Computed values

intermetallic NbRh₇ (space group Fm3̄m) by r2SCAN+rVV10+SOC → density of states within about 0.4 eV of the Fermi energy 0.993 states/eV per atom
Hf₄Se₇Te (space group P3m1), As substituting for Se (AsSe) (site 6 of 7), substituted fraction x = 1/21 by rev-vdW-DF2 → density of states within about 0.4 eV of the Fermi energy 0.180 states/eV per atom
Au2PdSn (space group I-4m2) by vdW-DF2 → density of states within about 0.4 eV of the Fermi energy 0.447 states/eV per atom
MgScNi (space group P31m), Cu substituting for Ni (9-fold site), 1 in 9 by HSE06 → density of states within about 0.4 eV of the Fermi energy 0.640 states/eV per atom
strontium copper oxide (SrCu₂O₃) (space group Cmmm), Sc substituting for Sr (ScSr), substituted fraction x = 1/9 by PBEsol → density of states within about 0.4 eV of the Fermi energy 0.316 states/eV per atom
VB (space group P21/m) by r²SCAN → density of states within about 0.4 eV of the Fermi energy 0.306 states/eV per atom
intermetallic MgNi₄Ga₃ (space group R3̄m), In substituting for Ga (InGa) (8-fold site), substituted fraction x = 1/12 by r²SCAN → density of states within about 0.4 eV of the Fermi energy 0.472 states/eV per atom
CaLa2Cu4Si4 (space group Immm), neutral La-on-Cu antisite (4-fold site), 33-atom cell by HSE06 → density of states within about 0.4 eV of the Fermi energy 0.363 states/eV per atom
intermetallic Sc₅Ga₃ (space group C2/m), Y substituting for Sc (YSc) (site 3 of 4), substituted fraction x = 1/20 by HSE06 → density of states within about 0.4 eV of the Fermi energy 0.539 states/eV per atom
zirconium titanium niobium nitride (Zr₄Ti₂NbN₇) (space group R3̄m), Sc substituting for Zr (ScZr) (site 2 of 2), 25% Sc doping by r²SCAN → density of states within about 0.4 eV of the Fermi energy 0.351 states/eV per atom
intermetallic Ti₂Ru₃RhAl₂ (space group Pmm2), W substituting for Ru (WRu) (next to 2 Al, 2 Rh, 4 Ru and 6 Ti), substituted fraction x = 1/12 by OFR2 → density of states within about 0.4 eV of the Fermi energy 0.512 states/eV per atom
tungsten rhenium selenide (W₃ReSe₈) (space group Imm2), S substituting for Se (SSe) (site 4 of 4), substituted fraction x = 1/16 by rVV10 → density of states within about 0.4 eV of the Fermi energy 0.203 states/eV per atom
intermetallic Pd₂In (space group Pnma), Au substituting for Pd (AuPd) (site 1 of 2), substituted fraction x = 1/16 by LDA → density of states within about 0.4 eV of the Fermi energy 0.379 states/eV per atom
ytterbium nickel carbide (YbNiC₂) (space group Amm2), neutral vacancy on the Yb sublattice (VYb), calculated in a cell of 32 atoms by GAM (remark: 4f moments left out) → density of states within about 0.4 eV of the Fermi energy 0.341 states/eV per atom, net μ_spin per cell 0.000 μB, max. atomic spin moment ms 0.000 μB
intermetallic W₂Al₅ (space group P4/mbm), neutral vacancy on the W sublattice (VW), calculated in a cell of 42 atoms by PBEsol → density of states within about 0.4 eV of the Fermi energy 0.432 states/eV per atom
intermetallic Ti₂TaRu₄Al (space group R3m), neutral vacancy on the Ta sublattice (VTa), calculated in a cell of 32 atoms by HSE06 → density of states within about 0.4 eV of the Fermi energy 0.368 states/eV per atom
Sr₃LaTaAl₃O₁₂ (space group Amm2), Ga substituting for Al (GaAl) (site 2 of 2), substituted fraction x = 1/6 by TM → density of states within about 0.4 eV of the Fermi energy 0.432 states/eV per atom
intermetallic Mg₅YAg₆ (space group P2/m), In substituting for Mg (InMg) (site 1 of 3), 10% In doping by HSE06 → density of states within about 0.4 eV of the Fermi energy 0.288 states/eV per atom
TiMo₃Se₂Te₆ (space group P3m1) by r2SCAN+rVV10 → density of states within about 0.4 eV of the Fermi energy 0.237 states/eV per atom
intermetallic V₁₃Pd₃ (space group Amm2), neutral vacancy on the vanadium sublattice (v_{V}) (site 1 of 7), calculated in a cell of 32 atoms by PBEsol → density of states within about 0.4 eV of the Fermi energy 1.107 states/eV per atom
Rh7Co (space group Fm-3m), Ir substituting for Rh (next to 12 Rh), 1 in 28 by r²SCAN (remark: not the ground state) → density of states within about 0.4 eV of the Fermi energy 1.113 states/eV per atom, spin polarization around the Fermi energy -6.87 %, net μ_spin per cell 16.28 μB, max. atomic spin moment ms 2.333 μB
zirconium niobium molybdenum nitride (ZrNb₂MoN₄) (space group P3m1), neutral vacancy on the Zr sublattice (VZr), calculated in a cell of 32 atoms by HSE06 → density of states within about 0.4 eV of the Fermi energy 0.151 states/eV per atom
intermetallic Au₇AgIn₆Sn₂ (space group Pmm2), neutral interstitial In (Inᵢ), calculated in a cell of 32 atoms by HSE06 → density of states within about 0.4 eV of the Fermi energy 0.274 states/eV per atom
tetragonal YSi₂ by LDA → density of states within about 0.4 eV of the Fermi energy 0.455 states/eV per atom
Ti4AuAsN2 (space group P-6m2), Ge substituting for As, 1 in 4 by HSE06 → density of states within about 0.4 eV of the Fermi energy 0.381 states/eV per atom
Sc2CuSi3 (space group Fmmm), Pt substituting for Cu, 1 in 6 by r2SCAN+SOC → density of states within about 0.4 eV of the Fermi energy 0.347 states/eV per atom
Ti3RuPd4 (space group P4/mmm) by SOGGA → density of states within about 0.4 eV of the Fermi energy 0.573 states/eV per atom
B1 ScSe, Nb substituting for Sc (NbSc), substituted fraction x = 1/16 by BEEF-vdW → density of states within about 0.4 eV of the Fermi energy 0.685 states/eV per atom
4Hb-TaS₂ (space group P6₃/mmc), Pt substituting for Ta (PtTa) (site 1 of 2), substituted fraction x = 1/12 by r2SCAN+D3(BJ) → density of states within about 0.4 eV of the Fermi energy 0.468 states/eV per atom
Nb3Te2 (space group I4/mmm), S substituting for Te, 1 in 10 by rev-vdW-DF2 → density of states within about 0.4 eV of the Fermi energy 0.567 states/eV per atom
W2Mo3N5 (space group P-6m2) by HSE12 → density of states within about 0.4 eV of the Fermi energy 0.424 states/eV per atom
intermetallic TaPt₆Al (space group P4/mmm), neutral vacancy on the Al sublattice (VAl), calculated in a cell of 32 atoms by HSE06 → density of states within about 0.4 eV of the Fermi energy 0.341 states/eV per atom